{"compound": "bare monoclinic HfO2(001)", "system": "surface Hf atom (bonded to 6 O, and to F of the adsorbate; 1.2 Å below the adsorbate-free surface's top heavy atom) beside reacted XeF2 (split into Xe (on Hf) and 2 × F (on Hf)), coverage 0.95 per nm²", "method": "HSE06 ΔSCF on r2SCAN+rVV10 geometries", "remark": "its lab check passed, but had no case like this; the surface is metastable, as it has a lower form; its calibration, in a metal, may not carry over; other products may be lower; less sure for a transition metal in a compound", "core-level Hf 4f7/2 binding energy (from the vacuum level of the adsorbate-free surface, calibrated to one measured line) [eV]": 22.11}
{"compound": "amorphous gallium zinc oxide with an atomic Ga:Zn ratio of 1:2", "system": "14 O atoms (those within 4 Å of the defect) at an O vacancy holding one H (charge -1; as H on metal; the missing O was bonded to 1 Ga and 2 Zn; nearest metals Zn at 1.5 Å, Ga at 1.6 Å, Zn at 1.9 Å, Ga at 3.2 Å and Zn at 3.2 Å)", "method": "r²SCAN", "remark": "not checked against measurements; a learned potential made the glass; metals trap two of the electrons, and in HSE06 such forms are almost never as stable as charge +1; without the cell's charged background, about 0.2 eV higher per unit of positive charge", "mean initial-state O 1s binding-energy shift (relative to the same atoms without the defect) [eV]": -0.16}
{"compound": "o-Hf0.5Zr0.5O2(100) on a-SiO2", "system": "Si atom (bonded to 4 O at 1.57 to 1.68 Å; 2.8 Å from the defect's centre; 1.0 Å into the amorphous SiO2 from the interface) at an O vacancy with added F (charge +1; 0.4 Å into the orthorhombic Hf0.5Zr0.5O2 from the interface) in a stack", "method": "r2SCAN ΔSCF on HSE06 geometries", "remark": "atoms' shifts narrowly missed their lab check; one small model of the interface; the alloy is an ordered stand-in; the frozen core made Si's shifts 12% too large in test molecules", "core-level Si 2p binding-energy shift (relative to the mean line inside the amorphous SiO2 without the defect) [eV]": 0.39}
{"compound": "reaction Ru(acac)2(CO)2* → Ru(CH3C(O)CHC(CH2)O)(acac)(CO)2* + H* on Ru(10-15) precovered with 8.9 H per nm²", "system": "1.69 nm² cell, acac: acetylacetonate", "method": "harmonic transition-state theory on optB88-vdW//rev-vdW-DF2", "remark": "the same calculation in rev-vdW-DF2 missed its lab check on clean surfaces' barriers; any barrier to entering the layer is left out; may be too fast, as any rise to the separated fragments isn't counted", "log10 of the reaction probability per collision from the gas (300 °C, if the layer doesn't block it)": 0.0}
{"compound": "clean Mo(110)", "system": "band of the antisymmetric W-F stretch of F bonded to Mo and W (the lower in wavenumber of 2 such; one mode per cell) at the reacting site before the step WF4* → WF3* + F* (earlier: WF6 dissociates at its bond to F, then the fragment gives F to the face), simulation cell of 1.1 nm²", "method": "rev-vdW-DF2", "mean length of the stretching bonds [Å]": 1.995}
{"compound": "clean Rh(111)", "system": "ordered monolayer of the phosphonic acid C2H7O3P (R-PO(OH)2 → RPO3H* + ½ H2, R = ethyl), 4.6 molecules/nm², 2 per cell", "method": "BEEF-vdW on rev-vdW-DF2 geometries", "remark": "not checked against measurements", "reaction energy per molecule (from the uncoated surface and the gas, negative if favourable) [eV]": -0.90, "work function of the uncoated surface [eV]": 5.36}
{"compound": "low-cristobalite SiO2(101) carrying 4.9 single (Q³) SiOH groups per 100 Å²", "system": "reaction O-In(acac)2* + H2O → O-In(OH)(acac)* + Hacac (co-reactant's ligand exchange; following O-H* + In(acac)3 → O-In(acac)2* + Hacac; the grafted In is bonded to one O and one OH of the surface), simulation cell of area 1.63 nm²", "method": "transition-state theory on RPBE//r2SCAN+rVV10", "remark": "r2SCAN+rVV10 missed its lab check on barriers; a higher saddle may lie on the way; a lower path may exist; the products lie above the transition state", "log10 of the rate constant of crossing the barrier in s⁻¹ (from the adsorbed state, 300 °C)": 8.5, "log10 of the rate constant of crossing the barrier in s⁻¹ (from the adsorbed state, 400 °C)": 9.1}
{"compound": "all-amorphous Al2O3-on-InGaZnO4 stack", "system": "added F atom (bonded to 2 Al at 1.89 to 1.91 Å with an angle of 135°; 0.7 Å into the amorphous Al2O3 from the interface) at an O vacancy with added F (charge +1; 0.7 Å into the amorphous Al2O3 from the interface) in a stack", "method": "PBEsol ΔSCF on HSE06 geometries", "remark": "atoms' shifts narrowly missed their lab check; one small model of the interface; includes a wider rearrangement of the stack", "core-level F 1s binding energy (on a scale that puts the mean O 1s line of the amorphous Al2O3 at 531 eV, calibrated to one measured line of each element) [eV]": 685.79}
{"compound": "wurtzite GaN", "space_group": "P63mc", "system": "Li on Ga's site next to interstitial H, charge 0, spin 1/2, about Cs symmetry, nucleus: Li with 4 N at 1.89 to 2.39 Å, 1 H at 1.90 Å and 3 Ga at 2.59 to 2.69 Å, part of the defect, 2.12 Å from the atom with the most spin", "method": "HSE06", "principal ⁷Li hyperfine value (smallest in size) [MHz]": -1.61, "principal ⁷Li hyperfine value (middle in size) [MHz]": -1.99, "principal ⁷Li hyperfine value (largest in size) [MHz]": 9.97}
{"compound": "polar orthorhombic (Pca21) Hf0.5Zr0.5O2 with Sr on 3.12% of the cation sites and compensating vacancies on 1.56% of the O sites", "system": "clamped to the polar phase's (111) plane at +3% biaxial strain, in its own lowest orientation, one quasi-random Zr16Hf15SrO63 cell", "method": "GGA-PBEsol", "remark": "not checked against measurements", "calculated band gap (counting any defect levels) [eV]": 3.6}
{"compound": "a-In–Ga–Zn–O with cation ratio In:Ga:Zn = 1:4:1", "system": "O atom (bonded to 1 In and 2 Ga; 3.08 Å from the defect) at an O vacancy (charge +2; the missing O was bonded to 3 Ga; nearest metals Ga at 2.3 Å, Ga at 2.3 Å, Ga at 2.9 Å, Zn at 3.0 Å and Ga at 3.0 Å)", "method": "LAK on r2SCAN geometries", "remark": "such values missed their lab check; a learned potential made the glass; includes a lasting rearrangement of the glass", "quadrupole coupling C_Q of ¹⁷O [MHz]": 5.48}
{"compound": "amorphous indium zinc oxide with an atomic In:Zn ratio of 1:1", "system": "O atom (neighbours Zn at 1.89 Å (which has 3 O), Zn at 1.99 Å (4 O), Zn at 2.10 Å (6 O), In at 2.19 Å (6 O); 2.65 Å from the defect) at an O vacancy (charge 0; the missing O was bonded to 1 In and 3 Zn; nearest metals In at 1.9 Å, Zn at 2.0 Å, Zn at 2.3 Å, Zn at 2.4 Å and In at 2.9 Å)", "method": "r2SCAN with half a core hole", "remark": "such values missed their lab check; a learned potential made the glass; it may ionize in a larger cell", "shift of the onset of the O K-edge absorption (relative to the same atom without the defect) [eV]": -0.34, "shift of the centroid of the O K-edge absorption (relative to the same atom without the defect) [eV]": -0.08}